Compound  Symmetry  System  Method  Remark  Result  lab value
anatase TiO2 with 2 La for Ti and 1 O vacancy in 8 formula units  -  lowest arrangement found, stress-free, space group P1, the ideal anatase cell's axes a ≤ b  PBEsol on r2SCAN+rVV10 geometries  this method missed its lab check; the anatase cell is probably only metastable; the anatase cell is partly reconstructed  ε_∞,aa 5.20; ion-clamped dielectric constant along b 4.79; ε^∞_cc 4.89  -
Si(CH₃)₂(CHCH₂)_ads on copper (111)  -  -  r2SCAN+rVV10//rev-vdW-DF2  the same calculation in rev-vdW-DF2 missed its lab check  reaction energy to form it from the gases CH₄, SiH₄ and H₂ 2.05 eV  -
NiSi  Pnma  H migration by the interstitial mechanism, at the highest saddle for diffusion in three dimensions, H next to 1 Ni and 3 Si  DFT-r2SCAN  -  QTAIM atomic charge q(H) -0.45 e; volume of the H atom's Bader basin 3.7 Å³  -
Ti(CH3CH(CH3)O)3(CH3C(CH3)O) adsorbed on Si-terminated C54-TiSi2(111)  -  -  rev-vdW-DF2  this method missed its lab check  E_form using solid Ti and CH₄, H₂O and H₂ gases as references 3.24 eV  -
threefold-coordinated N with a dangling bond (bonded to three Ga) near Si₃N₄/GaN interfaces on polar GaN faces  -  1.1 Å into the GaN from interface 2, the N face, (000-1), of GaN against Si3N4, Fermi level at the VBM of GaN, against H2 molecules  DFT-r2SCAN  one site in one model; not checked against measurements  defect formation energy at charge 0, measured from the H-passivated configuration of the site 2.49 eV; defect formation energy at charge -1, measured from the H-passivated configuration of the site 3.36 eV  -
amorphous InGaZnO_x (In/Ga/Zn molar ratio 2/2/1)  -  O atom (bonded to 1 In and 2 Ga; 2.52 Å from the defect) at interstitial H (charge +1; as a hydroxyl; nearest metals Ga at 2.4 Å, Zn at 2.6 Å, In at 2.7 Å, Ga at 2.8 Å and In at 2.9 Å)  HSE06 on r2SCAN geometries  such values missed their lab check; a learned potential made the glass; the sign means little, as η is near 1  ¹⁷O quadrupole coupling constant (C_Q) 4.86 MHz  -
non-crystalline In-Zn oxide of metal composition In:Zn = 1:1  -  In atom (bonded to 6 O; 2.70 Å from the defect) at an O vacancy (charge +2; the missing O was bonded to 2 In and 2 Zn; nearest metals Zn at 2.3 Å, In at 2.5 Å, In at 2.7 Å, Zn at 3.1 Å and Zn at 3.2 Å)  HSE06 on r2SCAN geometries  such values missed their lab check, which had only other elements; a learned potential made the glass  ¹¹⁵In NMR quadrupolar coupling parameter C_Q 245 MHz  -
amorphous HfO2 with 6.7 OH per nm²  -  reaction O-H* + Hf(NEtMe)4 → O-Hf(NEtMe)3* + HNEtMe (Hf(NEtMe)4 = tetrakis(ethylmethylamido)hafnium) at a full inhibitor layer of bis(dimethylamino)dimethylsilane (bound by SiMe2(NMe2)2 + H* → SiC4H12N* + C2H7N; 1.7 per nm²), less one molecule per cell,, 1.19 nm² cell, gas at 10 Pa  transition-state theory on HSE06-D3(BJ)//r2SCAN+rVV10  not checked against measurements; one patch of a glass that a learned potential made; other bonds change too; with estimated vibrations  lg(k_rev/s⁻¹), T = 250 °C 13.0; log10 γ (γ = reaction probability per collision) at 250 °C 0.0  -
C₂H₅(a) → CH₃(a) + CH₂(a), CoAl(110), Al/Co termination  -  -  r2SCAN+rVV10//rev-vdW-DF2  not checked against measurements; the slab's lower magnetic state isn't used  reaction energy relative to isolated adsorbed species, without coadsorbate interactions -0.18 eV  -
Ti(N(CH3)2)2 adsorbed on Si/Ti-terminated Ti5Si3(0001)  -  -  optB88-vdW//rev-vdW-DF2  the same calculation in rev-vdW-DF2 missed its lab check; the program warned about an electronic state  E_form using solid Ti and CH₄, NH₃ and H₂ gases as references 0.37 eV  -
fragmentation of vapor-phase SnCl₃(O₂CH) on electron capture into a structurally rearranged SnCl₂(O₂CH)⁻ ion and a neutral chlorine atom  -  -  PBE0-D3(BJ)//ωB97X-D3(BJ)  not checked against measurements  thermochemical threshold E_th(0 K) -0.47 eV  -
amorphous Si₃N₄ film surface with NH₂ and NH site densities of 4.3 and 4.3 nm⁻², respectively  -  reaction [C5H7O2]* + HfI4 → I* + [C5H7O2]HfI3 at a full inhibitor layer of acetylacetone (enol) (bound by Hacac + NH2* → C5H7O2* + NH3; 3.4 per nm²), less one molecule per cell,, 1.16 nm² cell, gas at 10 Pa  transition-state theory on r2SCAN+rVV10  not checked against measurements; its edge-sharing tetrahedra may be unusually reactive; one patch of a glass that a learned potential made; the slab has a lower form; with estimated vibrations  log10 of the desorption rate constant of the gaseous product in s⁻¹ at 250 °C 12.0; log10 γ (γ = reaction probability per collision) at 250 °C -10.4  -
ZrSi₂(021) slab  Cmcm, #63  outer planes as cut: Zr/Zr/Si/Si at depths of 0.0/0.3/0.9/1.3 Å, axes: 3.7 × 14.8 × 3.7 Å  rev-vdW-DF2  not checked against measurements  workfunction 3.32 eV  ZrSi2 (Cmcm): work function 4.1 eV
orthorhombic Hf₀.₅Zr₀.₅O₂ MIM structure (W(001) electrodes, O excess of 6.0 atoms/nm²)  -  W atom (bonded to 2 O at 1.98 to 2.13 Å and 7 W at 2.70 to 3.27 Å; in the electrode's outer plane that the polarization points away from) in a stack  PBEsol ΔSCF on r2SCAN geometries  atoms' shifts narrowly missed their lab check; one small model of the interface; the stack has a lower, rebuilt form  W 4f7/2 binding energy relative to the Fermi level, calibrated to one measured line 31.64 eV; W 4f binding energy shift relative to the average peak position in the electrode interior 0.59 eV; initial-state contribution to the W 4f core-level shift relative to the mean line inside the electrode 0.74 eV; final-state contribution to the W 4f core-level shift relative to the mean line inside the electrode -0.15 eV  -
N vacancy with added 2 H near the interface of Si3N4 on Si(001)  -  0.1 Å into the Si from interface 1  DFT-HSE06  one site in one model; not checked against measurements  passivation reaction energy ΔE_r (products minus reactants, H₂ molecules as the atom reservoir, E_F at mid-gap of Si) -1.57 eV  -
non-crystalline In-Ga oxide of metal composition In:Ga = 1:5  -  Ga atom (bonded to 5 O; 3.51 Å from the defect) at an O vacancy holding one H (charge +1; as H on metal; the missing O was bonded to 1 In and 3 Ga; nearest metals Ga at 2.0 Å, In at 2.3 Å, Ga at 2.4 Å, Ga at 2.9 Å and In at 3.6 Å)  DFT-r2SCAN  not checked against measurements; a learned potential made the glass; without the cell's charged background, about 0.2 eV higher per unit of positive charge; with the core hole its sign may differ  Ga 1s binding energy shift in the initial-state approximation, relative to the Ga mean in the pristine film -0.44 eV; initial-state Ga 1s core-level binding energy shift relative to the same atom in the defect-free structure -0.02 eV  -
bilayer of a-Al₂O₃ on top of a-InGaZnO₄  -  Al atom (bonded to 3 O at 1.75 to 1.78 Å and 1 N at 1.83 Å; bonded to the added N; 0.5 Å into the amorphous Al2O3 from the interface) at an O vacancy with added N (charge 0; spin moment 1 μB; 0.6 Å into the amorphous InGaZnO4 from the interface) in a stack  HSE06 ΔSCF  atoms' shifts narrowly missed their lab check; one small model of the interface; the mean of any spin-split line; the frozen core made Al's shifts 12% off in test molecules  Al 2p BE shift vs. the same atom without the defect -0.19 eV  -
Ru(0001) (clean surface)  -  reaction [C2F3O2]* + Hf(NMe2)4 → NMe2* + [C2F3O2]Hf(NMe2)3* (Hf(NMe2)4 = tetrakis(dimethylamido)hafnium) at a full inhibitor layer of CF3COOH (bound by CF3COOH → C2O2F3* + ½ H2; 6.3 per nm²), 1.57 nm² cell  rev-vdW-DF2//r2SCAN+rVV10  not checked against measurements; from a constrained structure, not a true saddle; its electronic state is in doubt  apparent barrier (transition state vs. separated reactants) 5.76 eV  -
Ir  Fm-3m, #225  randomly placed interstitial B atoms, 12.0 per 100 lattice sites  DFT-PBEsol  -  DOS at E_F 0.99 states/(eV atom)  -
AlN  -  Oᵢ center, in the lowest form on its migration path  DFT-r2SCAN  not checked against measurements  lowest principal value of the elastic dipole tensor for q = -2, E_F = E_VBM (positive = expansive) 3.8 eV; middle eigenvalue of the elastic dipole tensor, charge state -2, E_F at the valence band maximum (positive for lattice expansion) 20.8 eV; maximum principal elastic dipole, charge -2, E_F − E_VBM = 0 (positive for expansion) 20.8 eV  -
Mo(CH₃)Cl(ads) → Mo(CH₃)(ads) + Cl(ads) on the Mo(110) surface  -  -  rev-vdW-DF2  this method missed its lab check; an earlier saddle may be higher  E_TS − E_IS, with the adsorbed reactant as initial state 0.36 eV  -
TlCuSe2  I-42d  r2SCAN structure  DFT-PBEsol  its Fermi surface is small, so slight doping could change this greatly; it has a gap, or nearly one, in some functional, so may be no metal  mean Fermi velocity v_F 2.33 ×10⁵ m/s  -
Cs_ad on free-standing ML 2H-WS₂  -  -  dielectric-dependent range-separated hybrid r2SCAN  a shallow level, mostly set by the cell's size; depends on the cell's size; such values missed their lab check  (+/0) donor level above the valence band 2.19 eV; (+/0) donor level below the conduction band 0.74 eV; (+1/0) charge transition level relative to the vacuum level -4.24 eV  -
gas-phase reaction [Pb(OH)2]2 → 2 Pb(OH)2  -  -  PBE0-D3(BJ)  not checked against measurements  ΔH_298K of dissociation 161.6 kJ mol⁻¹; reaction entropy at 298 K and 1 bar 179 J/(mol K)  -